Calculated properties

According to transition-state theory on optB88-vdW//r²SCAN+rVV10, the reaction O-[C4H12NSi]* + HfCl4 → O-HfCl3* + [C4H12NSi]Cl at a full inhibitor layer of bis(dimethylamino)dimethylsilane (bound by SiMe2(NMe2)2 + H* → SiC4H12N* + C2H7N; 2.1 per nm²) on amorphous SiO2 with 4.1×10¹⁴ OH/cm² (surface cell area 1.45 nm², p = 10 Pa) (remark: not checked against measurements; from a constrained structure, not a true saddle; one patch of a glass that a learned potential made; other bonds change too; the slab has a lower form; with estimated vibrations) has a log10 of the net rate per site in s⁻¹, ignoring competing reactions (150 °C) of -3.9, a log10 of the net rate per site in s⁻¹, ignoring competing reactions (250 °C) of -3.4 and a log10 of the net rate per site in s⁻¹, ignoring competing reactions (350 °C) of -3.0.
According to r²SCAN+rVV10, Y in place of Ga at the 180° domain wall on (21-30) in wurtzite GaN (an IDB* with a kink every 2½ cells, whose step moves those kinks, charge 0, one defect per 87 Å² of wall) (remark: not checked against measurements) has a binding energy to the wall (positive if they attract) of 0.166 eV and a size of its energy difference between the two domains of 0.000 eV.